First-principles data

We ran PET-OMat-S (machine-learned potential) on D022 NbPd3 in #139 (-1.5% biaxial strain in (110), no Poisson relaxation) (remark: without LO-TO splitting) and found that its highest zone-center phonon is 215 cm-1.

When ZrCuSn in #186 (biaxially strained by +1.5% in the (0001) plane) is calculated with DFT-HSE06 (remark: without LO-TO splitting), the highest zone-center phonon is 201 cm-1.

We ran r²SCAN+D3(BJ) on Hf2TiSe3S3 in P1 (at 6 GPa) (remark: without LO-TO splitting) and found that its highest zone-center phonon is 344 cm-1.

We ran DFT-PBEsol on CsCl2 in I4/mmm (-1.5% uniaxial strain along [100]) (remark: without LO-TO splitting) and found that its highest zone-center phonon is 345 cm-1.